Simulation summary

compound; space group; system; theory; remark; result
V3Ir; Fm-3m; (110) surface, 6.3 Å thin film; HISS+SOC; doubtful: it includes the strain energy of another functional's geometry; specific surface energy 3.31 J m-2
thortveitite-type Mn2As2O7; -; (110) surface, 5.2 Å thin film; HLE17; not the ground state; conduction band minimum below the vacuum level 5.59 eV
SrNiGe2; R-3m; -; HSE06; -; electronic density of states near the Fermi level (within about 0.4 eV) 0.244 states/eV per atom
CaCo4As2; P42/mnm; (100) surface, 14.4 Å thin film; r2SCAN; -; "electronic density of states near the Fermi level (within about 0.2 eV) 0.478 states/eV per atom; spin polarization P close to the Fermi level -44.48 %; largest atomic spin magnetic moment 1.983 μ_B"
ordered AgCl0.5Br0.5; Fmm2; (100) surface, 5.6 Å thin film; PBEsol; -; calculated band gap E_g 1.77 eV
Nb8Ge; Fmmm; neutral Nb vacancy (next to 2 Ge and 12 Nb), 36-atom cell, Ge-rich; PBEsol; -; E_form 2.22 eV
Pb5S2SeTe2; Imm2; (010) surface, 12.4 Å thin film; HSE06; -; "mean nearest-neighbour distance 2.862 Å; slab thickness between the outermost nuclei 10.06 Å; shortest nearest-neighbor distance 2.681 Å"
VMnIr2; P4/mmm; Ru substituting for Ir, 1 in 16; r2SCAN; doubtful; "electronic density of states near the Fermi level (within about 0.4 eV) 0.834 states/eV per atom; spin polarization P close to the Fermi level -37.86 %; net spin magnetisation per cell 15.69 μ_B; largest atomic spin magnetic moment 3.235 μ_B"
NaLaHf2O6; Imm2; substitutional zirconium impurity at the hafnium site, 1 out of 8; PBEsol; -; substitutional energy 0.23 eV
Mg2PN3; Cmc21; substitutional antimony impurity at the magnesium site, doped with 25% antimony; r2SCAN+D3(BJ)-ATM; -; "net spin magnetisation per cell 1 μ_B; largest atomic spin magnetic moment 0.176 μ_B"
Pt6PdNi8; C2/m; -; HISS; doubtful: the cells may be in different spin or electronic states, so their differences needn't come from the stated change; "electronic density of states near the Fermi level (within about 0.4 eV) 0.338 states/eV per atom; spin polarization P close to the Fermi level -25.62 %; largest atomic spin magnetic moment 1.411 μ_B"
Hf2RhAl3; R-3m; neutral aluminum vacancy, 24-atom simulation cell; r2SCAN; -; "average nearest-neighbor outward relaxation at the defect site -0.075 Å; maximum host-atom displacement 0.114 Å"